First-principles data

Crystal, System, Functional, Remark, Thermochemical threshold energy at 0 K [eV]
the gas-phase dissociative ionization e⁻ + AsH2(SiH3) → AsH2⁺ + SiH3 + 2 e⁻, -, PBE0-D3(BJ)//ωB97X-D3(BJ), not checked against measurements, 12.22
gas-phase ion-pair formation e⁻ + Sn(allyl)Me3 → Sn(allyl)Me2⁺ + CH3⁻ + e⁻, -, B2GP-PLYP-D3(BJ)//ωB97X-D3(BJ), not checked against measurements, 9.00
the gas-phase dissociative ionization e⁻ + InMe2(Me-amd) → InMe2 + Me-amd⁺ (rearranged) + 2 e⁻, "Me-amd: N,N'-dimethylacetamidinato", PBE0-D3(BJ)//ωB97X-D3(BJ), not checked against measurements, 11.68
gas-phase dissociative ionization e⁻ + Ga(OEt) → Ga + OEt⁺ (rearranged) + 2 e⁻, -, PBE0-D3(BJ)//ωB97X-D3(BJ), not checked against measurements, 10.27
the gas-phase ion-pair formation e⁻ + WH6 → WH5⁺ (rearranged) + H⁻ + e⁻, -, CCSD(T)//ωB97X-D3(BJ), not checked against measurements, 10.58
dissociative attachment process e + RuBr3 → Br⁻ + RuBr2 in the gas phase, -, PBE0-D3(BJ)//ωB97X-D3(BJ), not checked against measurements, -1.22
gas-phase ion-pair dissociation e⁻ + TaOBr → TaO⁺ + Br⁻ + e⁻, -, ωB97M-V//ωB97X-D3(BJ), not checked against measurements; a ground state's spin is unsure, 8.38
gas-phase dissociative electron attachment e⁻ + Hdmae → (CH3)2NCH2CH2 + OH⁻, parent molecule: 2-dimethylaminoethanol, CCSD(T)//ωB97X-D3(BJ), not checked against measurements, 2.28
gas-phase EI fragmentation C6HF5 + e⁻ → [C6F5]⁺ + H + 2e⁻, parent molecule: pentafluorobenzene, r2SCAN-D4//ωB97X-D3(BJ), a ground state's spin is unsure, 14.20
dissociative electron attachment to gas-phase CH2SH forming SH⁻ and CH2, parent molecule: sulfanylmethyl radical, CCSD(T)//ωB97X-D3(BJ), not checked against measurements, 1.52
the gas-phase dissociative electron attachment e⁻ + ZrF(OH)2 → ZrF(OH)⁻ + OH, -, PBE0-D3(BJ)//ωB97X-D3(BJ), not checked against measurements, 4.90
the gas-phase dissociative ionization e⁻ + Ru(allyl)(CO) → Ru(allyl)⁺ + CO + 2 e⁻, -, ωB97M-V//ωB97X-D3(BJ), not checked against measurements, 8.47